{"formula": "GaN (gallium nitride)", "case": "zinc–indium complex (ZnGa–InGa), total magnetic moment 1 μB for q = 0 and 0 μB for q = -1", "xc": "HSE06 hybrid DFT", "remark": "such values missed their lab check", "effective phonon energy (charge 0, along the 0/-1 configuration coordinate) [meV]": 28, "relaxation energy (charge -1, from the geometry of charge 0) [eV]": 0.45, "Huang Rhys factor (charge -1, from the geometry of charge 0)": 9.5, "effective phonon energy (charge -1, along the 0/-1 configuration coordinate) [meV]": 39, "emission width at 0 K (electron capture at charge 0) [eV]": 0.40}